crystal, space group, functional, remark, enthalpy of formation [eV/atom]
NiCoIr10, Cm, PET-OMat-S (machine-learned potential), -, 0.06
Hf4ZnGa, P4/mcc, PET-OMat-S (machine-learned potential), -, -0.24
ordered Y2Si2.5Ge0.5, C2/m, PET-OMAD-S (machine-learned potential), -, -0.78
SnAlCuAg2, Fmm2, N12, doubtful: it includes the strain energy of another functional's geometry, 0.10
dibarium germanate, I4/mmm, r2SCAN, -, -2.57
ordered Hg0.5Zn0.5S, Pmn21, PET-MAD-S 1.6 (machine-learned potential), -, -0.61
Al2W3Ti3C4, P3m1, r2SCAN, -, -0.48
VZr2Te6, C2/m, LDA, doubtful: it includes the strain energy of another functional's geometry, -0.65